DFT results

When BaMg2Al2N4 [Cm] is calculated with DFT-r2SCAN (remark: signs depend on the cell's orientation), the EO coefficient r62 is -2.36 pm/V, the EO coefficient r21 is -1.91 pm/V, the EO coefficient r33 is 1.53 pm/V, the EO coefficient r31 is 0.88 pm/V, the EO coefficient r53 is 0.71 pm/V and the EO coefficient r11 is 0.71 pm/V. We ran DFT-r2SCAN on ordered inverse spinel Zn2TiO4 (remark: signs depend on the cell's orientation) and found that its EO coefficient r41 is 0.29 pm/V. We ran r2SCAN and r2SCAN+rVV10 on Mg2Sn2AsP3 [#5] (remark: signs depend on the cell's orientation) and found that its EO coefficient r63 is -1.87 pm/V and its EO coefficient r22 is -0.31 pm/V. We ran DFT-r2SCAN on Te2SO4F6 [#19] (remark: signs depend on the cell's orientation) and found that its EO coefficient r41 is -2.36 pm/V, its EO coefficient r63 is -0.63 pm/V and its EO coefficient r52 is -0.25 pm/V.